| formula | space group | method | result |
|---|---|---|---|
| ordered Rb₀.₅Na₂.₅P | Immm, no. 71 | r2SCAN+rVV10 shifted to the HSE06 gap | long-wavelength index of refraction 2.64; clamped-ion dielectric permittivity ε(∞) 6.95; n at 589 nm 2.81; birefringence in the long-wavelength limit 0.085; birefringence value (Δn) at λ = 589 nm 0.512; threshold energy for direct absorption of 1 per micrometer 0.63 eV |
| C₄H₁₈B₂P₂ | P2₁/c, no. 14 | r2SCAN+rVV10 shifted to the HSE06 gap | long-wavelength index of refraction 1.66; clamped-ion dielectric permittivity ε(∞) 2.77; n at 589 nm 1.69; birefringence in the long-wavelength limit 0.030; birefringence value (Δn) at λ = 589 nm 0.034; Abbe number V_d 43 |
| Ga2AlAsSe3 | Cm | r2SCAN+rVV10 shifted to the HSE06 gap | long-wavelength index of refraction 2.68; clamped-ion dielectric permittivity ε(∞) 7.17; n at 589 nm 2.90; birefringence in the long-wavelength limit 0.034; birefringence value (Δn) at λ = 589 nm 0.085; threshold energy for direct absorption of 1 per micrometer 2.31 eV |
| Cu₃Mo₄O₁₂ | R3̄, no. 148 | r2SCAN+U shifted to the HSE06 gap | long-wavelength index of refraction 4.18; clamped-ion dielectric permittivity ε(∞) 17.5; n at 589 nm 2.27; birefringence in the long-wavelength limit 0.880; birefringence value (Δn) at λ = 589 nm 0.272; threshold energy for direct absorption of 1 per micrometer 0.34 eV |
| Cd₃BeTe₄ | P4̄3m, no. 215 | r2SCAN+rVV10 shifted to the HSE06 gap | long-wavelength index of refraction 2.68; clamped-ion dielectric permittivity ε(∞) 7.19; n at 589 nm 3.07; threshold energy for direct absorption of 1 per micrometer 2.13 eV; calculated absorption onset energy minus bandgap 0.03 eV; threshold energy for direct absorption of 10 per micrometer 3.11 eV |
| K₃Ni₂SbO₆ | C2/m, no. 12 | r2SCAN+U shifted to the HSE06 gap | long-wavelength index of refraction 1.87; clamped-ion dielectric permittivity ε(∞) 3.48; n at 589 nm 1.90; birefringence in the long-wavelength limit 0.074; birefringence value (Δn) at λ = 589 nm 0.083; Abbe number V_d 37 |
| Gd₂Pd₂O₅ | P4₂/m, no. 84 | r2SCAN shifted to the HSE06 gap | long-wavelength index of refraction 2.44; clamped-ion dielectric permittivity ε(∞) 5.97; n at 589 nm 2.57; birefringence in the long-wavelength limit 0.194; birefringence value (Δn) at λ = 589 nm 0.257; Abbe number V_d 14 |
| Cd4SF6 | P42/nmc | r2SCAN shifted to the HSE06 gap | long-wavelength index of refraction 1.77; clamped-ion dielectric permittivity ε(∞) 3.12; n at 589 nm 1.80; birefringence in the long-wavelength limit 0.021; birefringence value (Δn) at λ = 589 nm 0.026; Abbe number V_d 26 |
| CaBiCuS₃ | P2₁/m, no. 11 | r2SCAN shifted to the HSE06 gap | long-wavelength index of refraction 2.80; clamped-ion dielectric permittivity ε(∞) 7.85; n at 589 nm 3.08; birefringence in the long-wavelength limit 0.100; birefringence value (Δn) at λ = 589 nm 0.170; threshold energy for direct absorption of 1 per micrometer 2.39 eV |
| NaLiHfF6 | P-31c | r2SCAN shifted to the HSE06 gap | long-wavelength index of refraction 1.43; clamped-ion dielectric permittivity ε(∞) 2.06; n at 589 nm 1.44; birefringence in the long-wavelength limit 0.023; birefringence value (Δn) at λ = 589 nm 0.024; Abbe number V_d 94 |
| Na₃Ba₃AsP₂ | P6̄2m, no. 189 | r2SCAN+rVV10 shifted to the HSE06 gap | long-wavelength index of refraction 2.73; clamped-ion dielectric permittivity ε(∞) 7.45; n at 589 nm 3.28; birefringence in the long-wavelength limit 0.005; birefringence value (Δn) at λ = 589 nm 0.156; threshold energy for direct absorption of 1 per micrometer 1.68 eV |
| KCr₂Cl₆ | P3̄1m, no. 162 | r2SCAN+U+rVV10 shifted to the HSE06 gap | long-wavelength index of refraction 2.45; clamped-ion dielectric permittivity ε(∞) 6.00; n at 589 nm 1.83; birefringence in the long-wavelength limit 1.536; birefringence value (Δn) at λ = 589 nm 0.255; threshold energy for direct absorption of 1 per micrometer 0.59 eV |